orthorhombic BiInNi₂ (Pmn2₁)
functional: DFT-PBE
volume: 18.1 Å3/atom

LuTlAsCl, sheet
functional: DFT-PBEsol
remark: doubtful
IP: 4.95 eV

TaNbC2 (P4/mmm)
functional: DFT-r2SCAN
a-axis length: 3.164 Å
lattice constant c: 4.476 Å
crystal density: 11.04 g/cm³
avg. NN distance rNN: 2.237 Å
minimum first-shell distance around C: 2.237 Å
longest C bond length in the first coordination shell: 2.238 Å

orthorhombic Co₃Pd (Imm2), -1% uniaxial strain along [100]
functional: DFT-PBEsol
net magnetization: 1.36 μ_B/atom

tetragonal N₂Sr₂Zn (I4/mmm)
functional: optB88-vdW
remark: without LO-TO splitting
maximum zone-center phonon frequency (no LO-TO splitting): 639 cm^-1

NaScI4, sheet
functional: DFT-PBEsol
E_vac − E_CBM: 4.57 eV

PbFCl-type BrFSr, +3.6% shear strain between [001] and [110]
functional: DFT-PBEsol
remark: without LO-TO splitting
maximum zone-center phonon frequency (no LO-TO splitting): 289 cm^-1

orthorhombic Nb₂O₁₀TaV (Amm2)
functional: DFT-PBEsol
me*: 1.07 m0

orthorhombic Ag₃Cu₃Sn₂ (Pmm2), -1.5% biaxial strain in the (100) plane, other dimensions held
functional: DFT-PBEsol
average DOS within approximately ±0.2 eV of the Fermi level: 0.259 states/eV per atom
E_strained − E_unstrained: 5.829 meV per atom
mean in-plane normal stress in the tension-positive convention: -3.831 GPa

orthorhombic ordered Ge₀.₂₅Si₀.₇₅ (Cmcm), +4.5% uniaxial strain along [001]
functional: WC
remark: doubtful: the gap is so narrow that the bands may be crossed or inverted
calculated minimum direct band gap: 0.054 eV

post-perovskite calcium ruthenium trioxide
functional: DFT-r2SCAN
remark: doubtful
DOS at EF: 0.448 states/eV per atom

tetragonal GeMgO₂ (P4mm), at 3 GPa
functional: GLLB-SC
hole effective mass mh* harmonically averaged over directions: 1.783 m0